Sn5Ga10ZnMg4N20H [P1, no. 1], nonmagnetic calculation / r2SCAN / E_f: -0.46 eV per atom